Q: What does r²SCAN give for orthorhombic LiLu₂S₃ in Immm, orthorhombic?
A: The mean atomic volume is 19 Å³/atom.